First-principles data

## pristine W(110), surface W atom (bonded to 10 W, and to Si of the adsorbate; level with the adsorbate-free surface's top heavy atom) beside intact adsorbed SiH2Cl2, 0.88 nm⁻² coverage
PBEsol ΔSCF on r2SCAN+rVV10 geometries results
remark: its lab check passed, but had no case like this; at best metastable, as a reacted form is lower
W 4f7/2 binding energy (referenced to the Fermi level, calibrated to one measured line): 31.22 eV
W 4f7/2 BE shift from the substrate signal: -0.17 eV